DFT results

* low-cristobalite SiO2 (101) facet terminated by single silanols at 4.9/nm², V atom (in ClHO2V; bonded to 2 O and Cl, and to O of the surface) of the adsorbed product of the step O-VOCl2* + H2O → O-VOCl(OH)* + HCl (earlier: VOCl3 binds at O-H and loses Cl as HCl), coverage 0.61 × 10¹⁴ cm⁻²: r2SCAN ΔSCF on r2SCAN+rVV10 geometries (remark: not checked against measurements; the product may have lower forms; less sure for a transition metal in a compound) initial-state part of the V 2p3/2 shift (relative to V bonded to O and 3 Cl in gaseous VOCl3) -0.40 eV